[GGA-PBEsol] ScNaTe2 (P6_3/mmc): stiffness matrix element C13 = 20.63 GPa, stiffness matrix element C33 = 58.75 GPa, stiffness matrix element C44 = 10.76 GPa, Poisson's ratio (Voigt–Reuss–Hill average) = 0.297, longitudinal wave velocity of the polycrystalline aggregate = 3.501 km/s, S-wave velocity of the polycrystalline material = 1.881 km/s
[vdW-DF-cx] HgCs4P2 (R-3m): stiffness matrix element C13 = 10.38 GPa, stiffness matrix element C33 = 38.10 GPa, stiffness matrix element C44 = 4.91 GPa, Poisson's ratio (Voigt–Reuss–Hill average) = 0.352, longitudinal wave velocity of the polycrystalline aggregate = 2.478 km/s, S-wave velocity of the polycrystalline material = 1.183 km/s
[GGA-PBEsol] PdYP (P-6m2): stiffness matrix element C13 = 73.03 GPa, stiffness matrix element C33 = 150.8 GPa, stiffness matrix element C44 = 53.87 GPa, Poisson's ratio (Voigt–Reuss–Hill average) = 0.321, longitudinal wave velocity of the polycrystalline aggregate = 5.343 km/s, S-wave velocity of the polycrystalline material = 2.743 km/s
[GGA-PBEsol] PdTiSc2 (P4/mmm): stiffness matrix element C13 = 77.23 GPa, stiffness matrix element C33 = 122.3 GPa, stiffness matrix element C44 = 58.78 GPa, Poisson's ratio (Voigt–Reuss–Hill average) = 0.303, longitudinal wave velocity of the polycrystalline aggregate = 5.331 km/s, S-wave velocity of the polycrystalline material = 2.833 km/s
[r²SCAN] KLuTe2 (R-3m): stiffness matrix element C13 = 18.12 GPa, stiffness matrix element C33 = 50.89 GPa, stiffness matrix element C44 = 21.17 GPa, Poisson's ratio (Voigt–Reuss–Hill average) = 0.233, longitudinal wave velocity of the polycrystalline aggregate = 3.231 km/s, S-wave velocity of the polycrystalline material = 1.907 km/s
[PBEsol+SOC] Ru2TaMg (P4/mmm): stiffness matrix element C13 = 107.5 GPa, stiffness matrix element C33 = 250.3 GPa, stiffness matrix element C44 = 80.83 GPa, Poisson's ratio (Voigt–Reuss–Hill average) = 0.280, longitudinal wave velocity of the polycrystalline aggregate = 5.246 km/s, S-wave velocity of the polycrystalline material = 2.899 km/s
[GGA-PBEsol] RaLi2SiSe4 (I-42m): stiffness matrix element C13 = 24.95 GPa, stiffness matrix element C33 = 48.35 GPa, stiffness matrix element C44 = 16.00 GPa, Poisson's ratio (Voigt–Reuss–Hill average) = 0.294, longitudinal wave velocity of the polycrystalline aggregate = 3.562 km/s, S-wave velocity of the polycrystalline material = 1.923 km/s
[GGA-PBEsol] Al8Fe4Zr (I4/mmm), at 5 GPa: stiffness matrix element C13 = 74.26 GPa, stiffness matrix element C33 = 346.8 GPa, stiffness matrix element C44 = 87.71 GPa, largest single-site spin moment (m_max) = 1.233 μB, Poisson's ratio (Voigt–Reuss–Hill average) = 0.233, longitudinal wave velocity of the polycrystalline aggregate = 7.801 km/s
[rVV10] ZrTeHI (R3m): stiffness matrix element C13 = 11.72 GPa, stiffness matrix element C33 = 45.47 GPa, stiffness matrix element C44 = 9.96 GPa, Poisson's ratio (Voigt–Reuss–Hill average) = 0.259
[GGA-PBEsol] Pt3Fe4 (R3): stiffness matrix element C13 = 132.0 GPa, stiffness matrix element C33 = 357.7 GPa, stiffness matrix element C44 = 64.20 GPa, largest single-site spin moment (m_max) = 2.805 μB, Poisson's ratio (Voigt–Reuss–Hill average) = 0.347, longitudinal wave velocity of the polycrystalline aggregate = 4.693 km/s
[GGA-PBEsol] Y2Co2O5 (P42/m): stiffness matrix element C13 = 98.22 GPa, stiffness matrix element C33 = 368.9 GPa, stiffness matrix element C44 = 42.64 GPa, largest single-site spin moment (m_max) = 0.884 μB, Poisson's ratio (Voigt–Reuss–Hill average) = 0.331, longitudinal wave velocity of the polycrystalline aggregate = 6.471 km/s
[r²SCAN] Sc2MgSe4 (I-4): stiffness matrix element C13 = 21.51 GPa, stiffness matrix element C33 = 35.08 GPa, stiffness matrix element C44 = 13.76 GPa, Poisson's ratio (Voigt–Reuss–Hill average) = 0.329, longitudinal wave velocity of the polycrystalline aggregate = 3.316 km/s, S-wave velocity of the polycrystalline material = 1.673 km/s
[GGA-PBEsol] Nb2TaAl (P4/mmm): stiffness matrix element C13 = 124.5 GPa, stiffness matrix element C33 = 274.2 GPa, stiffness matrix element C44 = 71.53 GPa, Poisson's ratio (Voigt–Reuss–Hill average) = 0.319, longitudinal wave velocity of the polycrystalline aggregate = 5.334 km/s, S-wave velocity of the polycrystalline material = 2.752 km/s
[LDA] MnVZr2Ge2 (P-4m2): stiffness matrix element C13 = 102.0 GPa, stiffness matrix element C33 = 314.0 GPa, stiffness matrix element C44 = 65.11 GPa, largest single-site spin moment (m_max) = 1.480 μB, MCA energy (positive for easy-axis anisotropy) = 0.005 meV per atom, magnetocrystalline anisotropy energy per unit volume (positive values favor an easy axis) = 0.055 MJ/m³
[HSE12s] ScSrS2 (R-3m): stiffness matrix element C13 = 53.10 GPa, stiffness matrix element C33 = 140.0 GPa, stiffness matrix element C44 = 67.55 GPa, Poisson's ratio (Voigt–Reuss–Hill average) = 0.228, longitudinal wave velocity of the polycrystalline aggregate = 6.245 km/s, S-wave velocity of the polycrystalline material = 3.708 km/s
[r²SCAN] Ag3Ta (P-6m2): stiffness matrix element C13 = 75.00 GPa, stiffness matrix element C33 = 199.2 GPa, stiffness matrix element C44 = 29.16 GPa, Poisson's ratio (Voigt–Reuss–Hill average) = 0.364, longitudinal wave velocity of the polycrystalline aggregate = 3.861 km/s, S-wave velocity of the polycrystalline material = 1.783 km/s
[GGA-PBEsol] Fe4Co4Mn (I4/mmm) (remark: doubtful): stiffness matrix element C13 = 107.0 GPa, stiffness matrix element C33 = 299.3 GPa, stiffness matrix element C44 = 206.3 GPa, largest single-site spin moment (m_max) = 1.619 μB, Poisson's ratio (Voigt–Reuss–Hill average) = 0.163, longitudinal wave velocity of the polycrystalline aggregate = 6.323 km/s
[r²SCAN] InKCl3 (R-3): stiffness matrix element C13 = 13.17 GPa, stiffness matrix element C33 = 19.50 GPa, stiffness matrix element C44 = 5.70 GPa, Poisson's ratio (Voigt–Reuss–Hill average) = 0.369, longitudinal wave velocity of the polycrystalline aggregate = 3.037 km/s, S-wave velocity of the polycrystalline material = 1.384 km/s
[GGA-PBEsol] HfTiNbPb (P4mm): stiffness matrix element C13 = 90.30 GPa, stiffness matrix element C33 = 164.8 GPa, stiffness matrix element C44 = 68.80 GPa, Poisson's ratio (Voigt–Reuss–Hill average) = 0.311, longitudinal wave velocity of the polycrystalline aggregate = 4.135 km/s, S-wave velocity of the polycrystalline material = 2.163 km/s
[GGA-PBEsol] ZnAt2 (I-42d): stiffness matrix element C13 = 10.51 GPa, stiffness matrix element C33 = 20.01 GPa, stiffness matrix element C44 = 11.60 GPa, Poisson's ratio (Voigt–Reuss–Hill average) = 0.237, longitudinal wave velocity of the polycrystalline aggregate = 1.668 km/s, S-wave velocity of the polycrystalline material = 0.979 km/s
[HISS] AgK5O2Po (P4/mmm): stiffness matrix element C13 = 16.18 GPa, stiffness matrix element C33 = 44.03 GPa, stiffness matrix element C44 = 7.70 GPa, Poisson's ratio (Voigt–Reuss–Hill average) = 0.302, longitudinal wave velocity of the polycrystalline aggregate = 3.385 km/s, S-wave velocity of the polycrystalline material = 1.803 km/s
[GGA-PBEsol] FeC4N6 (P4_2/mnm): stiffness matrix element C13 = 102.1 GPa, stiffness matrix element C33 = 289.5 GPa, stiffness matrix element C44 = 22.97 GPa, Poisson's ratio (Voigt–Reuss–Hill average) = 0.372
[GAM] Sc2TlRbTe4 (P-6m2): stiffness matrix element C13 = 16.15 GPa, stiffness matrix element C33 = 50.03 GPa, stiffness matrix element C44 = 13.68 GPa, Poisson's ratio (Voigt–Reuss–Hill average) = 0.269, longitudinal wave velocity of the polycrystalline aggregate = 3.002 km/s, S-wave velocity of the polycrystalline material = 1.688 km/s
[r²SCAN] hcp Al (P6_3/mmc): stiffness matrix element C13 = 60.15 GPa, stiffness matrix element C33 = 142.3 GPa, stiffness matrix element C44 = 20.32 GPa, Poisson's ratio (Voigt–Reuss–Hill average) = 0.348, longitudinal wave velocity of the polycrystalline aggregate = 6.805 km/s, S-wave velocity of the polycrystalline material = 3.283 km/s; vs observed: Al (Fm-3m): Poisson's ratio 0.345 (isotropic), longitudinal speed of sound 6.42 km/s (298 K), transverse speed of sound 3.04 km/s (298 K)
[GGA-PBEsol] Fe3Co3Ni (I4mm): stiffness matrix element C13 = 171.0 GPa, stiffness matrix element C33 = 300.1 GPa, stiffness matrix element C44 = 116.7 GPa, largest single-site spin moment (m_max) = 2.479 μB, Poisson's ratio (Voigt–Reuss–Hill average) = 0.338, longitudinal wave velocity of the polycrystalline aggregate = 6.007 km/s
[HSE06] Ta2Ge (I4/mmm), on the lattice of Ta2Sn: stiffness matrix element C13 = 60.10 GPa, stiffness matrix element C33 = 284.8 GPa, stiffness matrix element C44 = 59.02 GPa, Poisson's ratio (Voigt–Reuss–Hill average) = 0.256, longitudinal wave velocity of the polycrystalline aggregate = 4.162 km/s, S-wave velocity of the polycrystalline material = 2.384 km/s
[r²SCAN] MgPtGa (I4mm): stiffness matrix element C13 = 87.60 GPa, stiffness matrix element C33 = 148.6 GPa, stiffness matrix element C44 = 79.59 GPa, Poisson's ratio (Voigt–Reuss–Hill average) = 0.343
[r²SCAN] AgPd2 (I4/mmm): stiffness matrix element C13 = 133.7 GPa, stiffness matrix element C33 = 195.2 GPa, stiffness matrix element C44 = 70.84 GPa, Poisson's ratio (Voigt–Reuss–Hill average) = 0.352, longitudinal wave velocity of the polycrystalline aggregate = 4.438 km/s, S-wave velocity of the polycrystalline material = 2.122 km/s
[r²SCAN+D3(BJ)] Bi2MgTe4 (R-3m): stiffness matrix element C13 = 19.80 GPa, stiffness matrix element C33 = 39.22 GPa, stiffness matrix element C44 = 19.32 GPa, Poisson's ratio (Voigt–Reuss–Hill average) = 0.252
[rVV10] FePdP (P4/nmm): stiffness matrix element C13 = 145.5 GPa, stiffness matrix element C33 = 278.3 GPa, stiffness matrix element C44 = 27.00 GPa, largest single-site spin moment (m_max) = 0.134 μB, Poisson's ratio (Voigt–Reuss–Hill average) = 0.370, longitudinal wave velocity of the polycrystalline aggregate = 5.205 km/s
[GGA-PBEsol] KScSSe (R3m): stiffness matrix element C13 = 27.39 GPa, stiffness matrix element C33 = 87.36 GPa, stiffness matrix element C44 = 31.21 GPa, Poisson's ratio (Voigt–Reuss–Hill average) = 0.239, longitudinal wave velocity of the polycrystalline aggregate = 5.128 km/s, S-wave velocity of the polycrystalline material = 3.004 km/s
[r²SCAN] InCa2SbO6 (R3): stiffness matrix element C13 = 97.32 GPa, stiffness matrix element C33 = 175.2 GPa, stiffness matrix element C44 = 70.69 GPa, Poisson's ratio (Voigt–Reuss–Hill average) = 0.299, longitudinal wave velocity of the polycrystalline aggregate = 6.698 km/s, S-wave velocity of the polycrystalline material = 3.585 km/s